Calculated properties

gaseous SiH3(NSi2H6)⁻, doublet, anion of: trisilylamine (TSA) by ωB97X-D3(BJ) (remark: the ion is at best metastable) → largest H-Si-N angle (at the central atom) 109 degrees
first intermediate in the aqueous cleavage of the Si-N bond of SiF3-NHSiH3 (a cluster model of silicon nitride) by HF with acetic acid, 3 further explicit waters, etchant at 1 mol/L, its parts already together, associative path; at this point: adduct by ωB97M-V/SMD//B3LYP-D4 → Wiberg bond index of the Si–N bond to the leaving group 0.79, IAO-derived charge of the silicon center 1.99 e, partial charge on the leaving nitrogen from intrinsic atomic orbital analysis -1.20 e
zinc indium gallium oxide (ZnInGaO₄) (space group #160), W_{Zn} defect, ordered structure, +4 charge state by HSE06 (remark: its small supercell probably lowers the symmetry) → W self-force constant along the softest principal axis 47.6 eV/Å², intermediate principal on-site spring constant k_mid of tungsten 68.3 eV/Å², on-site force constant of W along the stiffest direction 68.4 eV/Å²
H_i near the a-Al₂O₃/a-In₃GaZn₂O₈ interface, amorphous In₃GaZn₂O₈ layer, 6.8 Å away from interface 2, bonded to 1 oxygen when the charge is +1, and to 1 indium and 1 zinc when it is -1 by r²SCAN (remark: one site in one model; shallow levels aren't counted) → equilibrium charge state over the entire bandgap of amorphous In₃GaZn₂O₈ 1 e
the second transition state in the aqueous cleavage of the Ge-H bond of Ge(SiH3)2(OH)-H (a cluster model of SiGe) by HF, 3 further explicit waters, etchant at 1 mol/L, associative path; at this point: Ge-H breaks and 4 H transfers by ωB97M-V/SMD//B3LYP-D4 → Wiberg bond index of the Ge–H bond to the leaving group 0.43, IAO-derived charge of the germanium center 0.75 e, partial charge on the leaving hydrogen from intrinsic atomic orbital analysis -0.29 e
Si-O bond breaking by the HF/H₃O⁺ pair in the water-solvated Si(CH₃)₂(OH)-OSiH₃ cluster model of a low-dielectric-constant organosilicate, adduct-free direct pathway, 1 M etchant as a preformed complex, 3 added explicit waters by LC-ωPBE-D3(BJ)/SMD//B3LYP-D4 (remark: this method missed its lab check) → activation free energy at 25 °C (largest rise from the reactants or any earlier minimum) 84.4 kJ/mol, lg(k/s⁻¹) per bond from Eyring theory at 25 °C and c(preassociated etchant) = 1 mol/L -2.0
amorphous InGaZnO_x (In/Ga/Zn molar ratio 3/1/2), O atom (bonded to 3 In; 3.55 Å from the defect) at an O vacancy (charge 0; the missing O was bonded to 2 In and 1 Ga; nearest metals In at 1.7 Å, In at 2.3 Å, Ga at 2.4 Å, Ga at 3.1 Å and Zn at 3.5 Å) by r²SCAN (remark: not checked against measurements; a learned potential made the glass; it may ionize in a larger cell; with the core hole its sign may differ) → O 1s binding energy shift in the initial-state approximation, relative to the O mean in the pristine film -0.37 eV, ΔEB(O 1s, initial state) with respect to the same site in the defect-free cell 0.10 eV
fragmentation of adsorbed SiIN(CH₃)₂ into N(CH₃)₂ and SiI adspecies on Si-terminated Mo₃Si(110) by r2SCAN+rVV10//rev-vdW-DF2 (remark: the same calculation in rev-vdW-DF2 missed its lab check) → ETS − EIS, with the adsorbed reactant as initial state 0.66 eV
the reaction cyclo[CH2CH2CH2CH2CH]* → cyclo[CH2CH2CH2CHCH]* + H* on Si-terminated tetragonal MoSi2(112) by rev-vdW-DF2 (remark: the barrier may be too low, as DFT didn't follow the whole path) → TS C···H distance (bond cleavage) 2.12 Å, imaginary frequency of the transition state (magnitude, rigid slab) 69 cm⁻¹, transition-state net Bader charge of the adsorbate -0.41 e, E_ZPE(TS) − E_ZPE(IS) -0.19 eV
rock salt-type Al₀.₇₅Sc₀.₂₅N:B (2.08% of cations), 0 GPa, Al₃₅Sc₁₂BN₄₈ quasirandom supercell, single configuration by PBEsol (remark: the same calculation in r2SCAN+rVV10 missed its lab check) → E − Ewz 87.9 meV per formula unit
wurtzite AlN with Sr on 12.5% of the cation sites and Ge on 12.5% of the cation sites, stress-free, one quasi-random Al36Sr6Ge6N48 cell, single domain by PBEsol (remark: the same calculation in r2SCAN+rVV10 missed its lab check) → piezoelectric tensor component d33 5.9 pm/V, piezoelectric tensor component d31 -2.6 pm/V, piezoelectric tensor component d15 -4.9 pm/V, d33,f with in-plane substrate clamping, along c 4.24 pm/V
the reaction BH2OCH(CH2N(CH3)2)(CH3)* → dmap* + BH2* on Cu(111), dmap: 1-dimethylamino-2-propoxide by harmonic transition-state theory on rev-vdW-DF2 (remark: this method missed its lab check on barriers) → log10 of the forward rate coefficient in s⁻¹ at 200 °C 0.8, log10 of the forward rate coefficient in s⁻¹ at 300 °C 2.9, log10 of the forward rate coefficient in s⁻¹ at 400 °C 4.4, log₁₀(k_−1/s⁻¹), reverse step, per site with θ = 1 for each reacting adsorbate, T = 300 °C 9.7, log10 of the reaction probability per incident gas molecule at 300 °C -9.2
Co (space group #194), cleavage through a sheet of interstitial H in the (0001) plane, hydrogen sheet concentration 38.25/nm², equivalent to 2 in each primitive planar cell, neutral supercell, split at an interlayer distance of 1.98 Å by PBEsol → change in relaxed cleavage energy per hydrogen atom (energy of segregation from the crystal to the cleaved surface, negative means embrittlement) -0.59 eV, relative shift of the relaxed separation work from the pure-crystal value -71.7 %
SiH₃SiHSiH₃* → SiH₃SiH* + SiH₃* on Co/Si-terminated CoSi₂(110) by harmonic transition-state theory on rev-vdW-DF2 (remark: this method missed its lab check on barriers; the barrier may be far too high, as the path may not begin at the reactant's lowest pose; no saddle, as the path falls straight to the products) → log₁₀(k_−1/s⁻¹), reverse step, per site with θ = 1 for each reacting adsorbate, T = 300 °C 3.5
BPSG oxide with atomic ratios B/Si = 3/14 and P/Si = 2/14 (simulation cell Si₂₈B₆P₄O₇₅), reaction B-O + H2O → B-OH + H-O of one molecule with one B-O bond, lowest identified by screening such bonds by r2SCAN on r2SCAN+rVV10 geometries (remark: barely checked against measurements; the glass is a bond-switching model; probably about 0.2 eV too low, to judge by coupled cluster on molecules) → TS energy (relative to the isolated molecule and bare glass) 0.46 eV
Al at the Σ9 symmetric tilt GB in fcc Ir with boundary plane (221) and tilt axis [11̄0], occupying Ir lattice sites, 2.25 solutes per nm² by r2SCAN + Landauer transport (remark: this method missed its lab check on pure metals' clean boundaries; may not be converged) → excess specific resistance relative to the clean boundary 0.183 fΩ m², Sharvin-corrected specific resistance 0.818 fΩ m², mean electron reflectivity 61.6 %, ballistic Landauer conductance per unit area 0.7528 ×10¹⁵ S/m²
amorphous Ta2O5 with 4.7 OH per nm², reaction [C4H12NSi]* + Ru(tmm)(CO)3 → [C4H12NSi]Ru(tmm)(CO)2* + CO (Ru(tmm)(CO)3 = tricarbonyl(trimethylenemethane)ruthenium) at a full inhibitor layer of bis(dimethylamino)dimethylsilane (bound by SiMe2(NMe2)2 + H* → SiC4H12N* + C2H7N; 3.1 per nm²), 1.27 nm² cell, gas at 10 Pa by transition-state theory on r2SCAN+rVV10 (remark: not checked against measurements; an unconfirmed saddle; one patch of a glass that a learned potential made; the slab has a lower form; with estimated vibrations) → lg(r_net / s⁻¹) per site, competing pathways excluded, T = 150 °C -17.4, lg(r_net / s⁻¹) per site, competing pathways excluded, T = 250 °C -14.2, lg(r_net / s⁻¹) per site, competing pathways excluded, T = 350 °C -12.0
ligand redistribution NbF₅(g) + BCl₃(g) → NbClF₄(g) + BCl₂F(g) by PW6B95-D3(BJ)//ωB97X-D3(BJ) (remark: not checked against measurements) → singlet TS enthalpy relative to isolated reactants (T = 298 K) -0.9 kJ/mol
HCOOH adsorbate on Ru(101̄1) by rev-vdW-DF2 → shortest O–Ru bond length between adsorbate and surface 2.08 Å, shortest C–Ru bond length between adsorbate and surface 2.12 Å, r_max(O–C), adsorbate-internal bonds 1.45 Å, C–H bond distance in the adsorbate 1.11 Å, O–H bond distance in the adsorbate 0.99 Å
amorphous Si3N4 with 4.3 NH2 and 4.3 NH per nm², reaction Ru(tmm)(CO)3 → Ru(tmm)(CO)2* + CO (Ru(tmm)(CO)3 = tricarbonyl(trimethylenemethane)ruthenium) at a full inhibitor layer of benzenethiol (bound by PhSH + NH2* → C6H5S* + NH3; 3.4 per nm²), 1.16 nm² cell by rev-vdW-DF2//r2SCAN+rVV10 (remark: not checked against measurements; its edge-sharing tetrahedra may be unusually reactive; one patch of a glass that a learned potential made; the slab has a lower form) → reaction energy from the separated reactants to the adsorbed products 2.56 eV, reaction energy from the separated reactants to the separated products 2.70 eV
bare bixbyite In2O3(111), surface O atom (bonded to 3 In; 0.4 Å below the surface's top heavy atom; one of 3 alike) by r2SCAN+rVV10 → minimum O–In bond length 2.10 Å, longest O–In bond length 2.15 Å
amorphous SiBCN with 8% H (modelled as Si28B24N54C8H10), reaction Si-N + HF → Si-F + H-N of one molecule with one Si-N bond, at one 1.83 Å bond picked for a low product, with the attacked Si bonded to 3 N and 1 C, and the leaving N to 1 B and 2 Si at angles of 97° and 127° to the bond by transition-state theory on r2SCAN+rVV10 (remark: not checked against measurements; the glass is a bond-switching model; this glass's gap and easiest reactions may be those of defects; may be several orders of magnitude too high; no tunnelling or back reaction) → common logarithm of the rate constant in s⁻¹ at T = 25 °C, given a molecule neighboring the bond 6.3, base-10 logarithm of the per-bond reaction rate in s⁻¹ under equilibrium with the gas phase (p = 1 bar, T = 25 °C) 4.9
t-phase Hf₀.₅Zr₀.₅O₂ (P42/nmc) with 3.12% Ba (cation-site basis) and 1.56% compensating O vacancies (O-site basis), coherent with the (111) plane of the polar phase at -2% biaxial strain, in its own most stable orientation, one SQS supercell (Zr₁₆Hf₁₅BaO₆₃) by LDA (remark: the same calculation in r2SCAN+rVV10 missed its lab check; the tetragonal cell is distorted, and is tetragonal only on average) → εr^S (static, mean) 29.2, out-of-plane static permittivity at fixed strain, fourfold axis about 55° from the film normal 31.6, smallest principal static relative permittivity, strain-clamped 22.6, middle eigenvalue of the static dielectric tensor at fixed strain 31.4, largest principal static dielectric constant at fixed strain 33.4
*Rh(CH₂CHCH₂)₂ + *O → *Rh(CH₂CHCH₂)(CH₂CHCH) + *OH on Rh(211) by rev-vdW-DF2 → TS C···H distance (bond cleavage) 1.51 Å, H-O bond length in the transition state (forming bond) 1.34 Å, imaginary frequency of the transition state (magnitude, rigid slab) 1660 cm⁻¹, transition-state net Bader charge of the adsorbate -0.81 e, E_ZPE(TS) − E_ZPE(IS) -0.17 eV
4-formula-unit SrTiO₃ perovskite supercell with 1 Zr substituted for Ti, (001)-oriented film under 0% epitaxial strain, P1 symmetry, pseudocubic axes a ≤ b, monodomain at 0 K and fixed strain by PBEsol (remark: the same calculation in r2SCAN+rVV10 missed its lab check; for one orientation of the dopants; the cell is polar, so this may be a frozen ferroelectric's response; omits the quantum motion that keeps real SrTiO3 non-polar) → mean zero-frequency dielectric permittivity ε(0) 71.7, out-of-plane static κ 50.7, static relative permittivity along the a axis 78.7, static εr along b 85.6, c-axis static dielectric constant 50.7
pristine Mo(110), ordered monolayer of the carboxylic acid C13H26O2 (R-COOH → RCOO* + ½ H2, R = dodecyl), molecular coverage 3.58 nm⁻², 1 per periodic cell by optB88-vdW on rev-vdW-DF2 geometries (remark: not checked against measurements; noisy by about 0.05 eV) → φ (uncoated substrate) 4.85 eV
the aqueous cleavage of the Ge-Ge bond of GeH2(OH)-GeH3 (a cluster model of germanium) by water, 3 further explicit waters, in pure water, direct path with no adduct by r2SCAN-D4/SMD//B3LYP-D4 (remark: this method missed its lab check) → Gibbs free energy of the reactant complex relative to the separated reactants at 25 °C 13.3 kJ/mol, Gibbs free energy of TS1 (Ge–O formation, Ge–Ge cleavage and H transfer) relative to the separated reactants at 25 °C 137.9 kJ/mol, relative free energy of the post-cleavage intermediate carrying a new group on its center (25 °C, sum of isolated reactants set to zero) 121.7 kJ/mol, Gibbs energy ΔG of the post-reactive complex relative to the reactants at infinite separation (25 °C) 11.1 kJ/mol
H interstitial near the nitrided SiO₂/4H-SiC interface on the polar faces, 4.9 Å into the 4H-SiC from interface 1, the Si face, (0001), of 4H-SiC against nitrided SiO2, bonded to 1 C + 1 Si at charge +1, bonded to 2 Si at charge -1 by r²SCAN (remark: one site in one model; its depth differs with its charge; the same calculation in HSE06 missed its lab check) → E(+1/-1) − EV in terms of the 4H-SiC valence band edge 1.55 eV
gas-phase dissociation Mo(O)EtCl⁻ (rearranged) → Mo(O)Et + Cl⁻ by ωB97M-V//ωB97X-D3(BJ) (remark: not checked against measurements) → dissociation energy at 0 K 3.55 eV
Cl impurity at the coincidence-matched Cu(111)/Ta(110) (bcc) heterointerface, area per solute 0.78 nm², surface cell ratio 14:10, relative rotation 10.2°, residual Ta strain 3.1% / -2.7% by r²SCAN (remark: this method missed its lab check; an idealized interface, with no sites tried inside the Ta; the conductor would break within itself first) → Rice-Wang strengthening energy per solute atom (positive = strengthening, negative = embrittling), solute remaining on the Ta surface -4.14 eV, Δ(2γ_int), solute on the Ta fracture surface -0.86 J m⁻²
gaseous SiO, name: silicon monoxide by binary-encounter-Bethe (BEB) theory on Hartree-Fock orbitals with an ωB97M-V threshold (remark: not checked against measurements) → total electron-impact ionization cross section Q_ion(100 eV) 4.34 Å², total electron-impact ionization cross section Q_ion(200 eV) 3.47 Å², total electron-impact ionization cross section Q_ion(500 eV) 2.05 Å², total electron-impact ionization cross section Q_ion(1000 eV) 1.25 Å²
H-terminated 4H-SiC(0001̄), reaction SiH3(g) + H* → SiH4(g) (abstraction by a radical) at a surface C atom, A_cell = 0.98 nm² by r2SCAN+rVV10 → zero-point vibrational energy (ZPVE) correction to the barrier from the adsorbed state -0.12 eV, ZPE correction to the TS energy (relative to separated reactants) -0.11 eV, ΔZPE_ads (pre-reaction state) 0.02 eV, zero-point energy correction to the reaction energy (separated reactants to separated products) -0.02 eV